At the DFT-r2SCAN level, NiCa3Ba [Pm-3m] shows a volume per atom of 37 Å³ per atom.